Computed values

Compound  System  Method  Remark  Result
amorphous indium gallium oxide with an atomic In:Ga ratio of 2:1  O atom (bonded to 2 In and 1 Ga; 2.94 Å from the defect) at an O vacancy holding one H (charge -1; as H on metal; the missing O was bonded to 4 In; nearest metals In at 2.0 Å, In at 2.2 Å, In at 2.4 Å, In at 2.6 Å and Ga at 3.4 Å)  LAK on r2SCAN geometries  such values missed their lab check; a learned potential made the glass; it may ionize in a larger cell; metals trap two of the electrons, and in HSE06 such forms are almost never as stable as charge +1; includes a lasting rearrangement of the glass  ¹⁷O quadrupolar coupling constant C_Q 3.91 MHz
amorphous In-Ga-Zn oxide (In:Ga:Zn = 2:3:1)  O atom (bonded to 3 In at 2.02 to 2.18 Å), defect-free, quenched sample 4  r2SCAN meta-GGA  such values missed their lab check; a learned potential made the glass  ¹⁷O quadrupolar coupling constant C_Q 5.95 MHz; asymmetry parameter of the nuclear quadrupole interaction 0.11
amorphous In-Ga oxide (In:Ga = 1:5)  O atom (bonded to 1 In and 3 Ga; 2.92 Å from the defect) at an O vacancy holding one H (charge +1; as H on metal; the missing O was bonded to 3 Ga; nearest metals Ga at 2.0 Å, Ga at 2.1 Å, Ga at 2.2 Å, In at 3.5 Å and In at 3.7 Å)  LAK on r2SCAN geometries  such values missed their lab check; a learned potential made the glass; the sign means little, as η is near 1  ¹⁷O quadrupolar coupling constant C_Q -2.48 MHz